DFT results

Q: What does ωB97X-D3(BJ) give for gaseous BiBr3⁺ (doublet, cation of: bismuth tribromide)?
A: The Hirshfeld charge on the Bi atom is 0.75 e, the least positive Hirshfeld charge on one Br atom is -0.01 e, the most positive Hirshfeld charge on one Br atom is 0.13 e, the Hirshfeld spin population on the Bi atom is -0.01, the lowest Hirshfeld spin population on one Br atom is -0.01 and the highest Hirshfeld spin population on one Br atom is 0.51.

Q: What does ωB97X-D3(BJ) give for gaseous BiOF⁻ (doublet, anion of: fluorooxobismuth)?
A: The Hirshfeld charge on the Bi atom is 0.03 e, the Hirshfeld charge on the O atom is -0.60 e, the Hirshfeld charge on the F atom is -0.42 e, the Hirshfeld spin population on the Bi atom is 0.73, the Hirshfeld spin population on the O atom is 0.24 and the Hirshfeld spin population on the F atom is 0.03.

Q: What does ωB97X-D3(BJ) give for gaseous Bi(OMe)2⁻ (singlet, anion of: dimethoxobismuth)?
A: The Hirshfeld charge on the Bi atom is -0.13 e and the Hirshfeld charge on each methoxo ligand is -0.44 e.